We ran DFT (r2SCAN) on Sr3LaO4 (I4/mmm) and found that its 555 nm reflectivity contrast between light polarizations is 4 points.
When CsCr₃S₃ (Fmmm) is calculated with DFT (r2SCAN), the 555 nm reflectivity contrast between light polarizations is 5 points.
We ran DFT (r2SCAN) on La4AsS3 (I4/mmm) and found that its 555 nm reflectivity contrast between light polarizations is 0 points.
We ran DFT (r2SCAN) on TaW₂O₇F₂ (C2) and found that its 555 nm reflectivity contrast between light polarizations is 6 points.
We ran DFT (r2SCAN) on Bi₇Ga₂O₁₁ (Cc) and found that its 555 nm reflectivity contrast between light polarizations is 14 points.
We ran DFT (r2SCAN) on Sr4Ta3VO12 (P4/mnc) (wavelength: 555, thickness: 200) and found that its 555 nm reflectivity contrast between light polarizations is 3 points.
We ran DFT (r2SCAN) on perovskite CaNiH₃ and found that its 555 nm reflectivity contrast between light polarizations is 0 points.
We ran DFT (r2SCAN) on Y₄TaN₅ (I4/m) and found that its 555 nm reflectivity contrast between light polarizations is 0 points.
We ran DFT (r2SCAN) on Lu₂ZrN₃ (P3̄m1) and found that its 555 nm reflectivity contrast between light polarizations is 5 points.
When cubic perovskite SrNbO₃ is calculated with DFT (r2SCAN), the 555 nm reflectivity contrast between light polarizations is 0 points.
When Cs8Sb (I4/m) is calculated with DFT (r2SCAN), the 555 nm reflectivity contrast between light polarizations is 11 points.
When Cu₂In₆O₅Br₅ (Cmcm) is calculated with DFT (r2SCAN), the 555 nm reflectivity contrast between light polarizations is 32 points.
We ran DFT (PBEsol) on CaHfZrN₃ (P3m1) (wavelength: 555, thickness: 200) and found that its 555 nm reflectivity contrast between light polarizations is 7 points.
We ran DFT (r2SCAN) on BaNi4F12 (Im-3) and found that its 555 nm reflectivity contrast between light polarizations is 0 points.
When Tm₅Mg₂S₈ (Immm) is calculated with DFT (r2SCAN), the 555 nm reflectivity contrast between light polarizations is 8 points.
When Ba₄LaO₄ (I4/m) is calculated with DFT (r2SCAN), the 555 nm reflectivity contrast between light polarizations is 37 points.
We ran DFT (r2SCAN) on Cs3Ge (P1) (wavelength: 555, thickness: 200) and found that its 555 nm reflectivity contrast between light polarizations is 4 points.
When SnW₃O₉ (P6/mmm) is calculated with DFT (r2SCAN), the 555 nm reflectivity contrast between light polarizations is 67 points.
When CuS (F-43m) is calculated with DFT (r2SCAN), the 555 nm reflectivity contrast between light polarizations is 0 points.
When Ca₃Ta₄N₈ (R3̄m) is calculated with DFT (r2SCAN), the 555 nm reflectivity contrast between light polarizations is 1 points.
We ran DFT (r2SCAN) on Cu₁₂MgAl₃S₁₆ (I4̄3m) and found that its 555 nm reflectivity contrast between light polarizations is 0 points.
When Mg₁₂Ti₃CO₁₃N (P3m1) (wavelength: 555, thickness: 200) is calculated with DFT (r2SCAN), the 555 nm reflectivity contrast between light polarizations is 11 points.
When K₂GeH₂ (P1̄) is calculated with DFT (r2SCAN), the 555 nm reflectivity contrast between light polarizations is 28 points.
We ran DFT (r2SCAN) on Cu₂SCl (I4̄2d) and found that its 555 nm reflectivity contrast between light polarizations is 7 points.
When Li5Ti8O16 (P-42m) (wavelength: 555, thickness: 200) is calculated with DFT (r2SCAN), the 555 nm reflectivity contrast between light polarizations is 32 points.
We ran r2SCAN+rVV10 on Cu₃InS₄ (I4̄2m) and found that its 555 nm reflectivity contrast between light polarizations is 2 points.
We ran DFT (r2SCAN) on CaHf2N3 (Pnma) and found that its 555 nm reflectivity contrast between light polarizations is 13 points.
We ran DFT (r2SCAN) on Sr₂TiWO₆ (Fm3̄m) and found that its 555 nm reflectivity contrast between light polarizations is 0 points.
When Ba₅CaP₃ (P31m) is calculated with DFT (r2SCAN), the 555 nm reflectivity contrast between light polarizations is 3 points.